DFT results

Task: estimate the r2SCAN+rVV10 result for GdSc23SbTe11S24 in Pm.
Answer: mean atomic volume 25.1 Å^3/atom

Q: What does r2SCAN meta-GGA give for Tl2Fe2O7 in Fd-3m?
A: The mean atomic volume is 10.8 Å^3/atom.